Calculated properties

| Crystal | Symmetry | Case | Functional | Remark | Result |
|---|---|---|---|---|---|
| aluminum orthoniobate (AlNbO4) | F-43m, No. 216 | - | DFT (PBEsol) | - | formation energy per atom -2.80 eV atom⁻¹ |
| MgThBr6 | P-31m, No. 162 | - | r²SCAN+D3(BJ) | - | formation energy per atom -2.01 eV atom⁻¹ |
| CsRbLi2I4 | Imm2, No. 44 | biaxial ε_∥ = -1%, (100) plane | DFT (r2SCAN) | - | first-shell Cs bond distance (max.) 4.773 Å; strain perpendicular to the (100) plane 0.767 % |
| Te4Sb3AsI4 | Cm, No. 8 | - | r²SCAN+D3(BJ) | - | mean atomic volume 36.3 A^3/atom |
| Ba2HfS2Se2 | I4/mmm, No. 139 | - | SG4 | doubtful | directionally averaged hole effective mass (harmonic mean) 0.532 m0 |
| RuCoNiAl3 | P4mm, No. 99 | biaxial ε_∥ = -2%, (001) plane | MS-B86bl | - | DOS within ~0.2 eV of E_F 0.340 states/eV per atom; E(ε) − E(0) 11.02 meV per atom; mean in-plane stress σ_∥ (positive = tensile) -7.390 GPa |
| Ta2CrMn2V | C2/m | - | DFT (PBEsol) | - | net magnetic moment μ 0.21 μB per atom |
| CuSn3O4 | Amm2 | - | r²SCAN+rVV10 | - | crystal density 5.939 g/cm^3; average nearest-neighbour interatomic distance 2.053 Å; unit-cell parameter a 3.914 Å; unit-cell parameter b 7.257 Å; mean distance d_avg of the 4 nearest atoms from the Cu site 1.939 Å |
| BaSc2Ag3 | P4/mmm, No. 123 | - | PET-OMat-S (machine-learned potential) | - | lowest ω_opt(Γ) (< 0 if imaginary) 49.71 1/cm |
| δ-titanium(III) nitride | - | (111) plane strained biaxially by +2%, remaining dimensions unchanged | DFT (r2SCAN) | - | lowest ω_opt(Γ) (< 0 if imaginary) 475.6 1/cm |
| Mg3HgO4 | P3m1 | - | PET-OMAD-S (machine-learned potential) | - | polycrystalline shear modulus in the Voigt-Reuss-Hill approximation 13.88 GPa; modulus of elasticity (Hill average) 39.91 GPa; C11 139.2 GPa; C12 81.48 GPa; C13 87.06 GPa; C33 186.8 GPa |
| eta-AuSn4 | Ccce, No. 68 | - | MVS | - | computed E_g 0.00 eV |
| IrAl5 | Pmmm, No. 47 | - | PET-OMAD-S (machine-learned potential) | - | mean atomic volume 14.9 A^3/atom |
| In4GaP2Sb3 | R3m | +1% biaxial strain in the (0001) plane | SevenNet-l3i5+D3(BJ) (machine-learned potential) | - | mean atomic volume 30.1 A^3/atom |
| Al3B2As5 | Imm2, No. 44 | - | DFT (LDA) | - | formation energy per atom -0.18 eV atom⁻¹ |
| Ba2Zn3 | C2/m, No. 12 | - | DFT (PBEsol) | - | mean atomic volume 27.9 A^3/atom |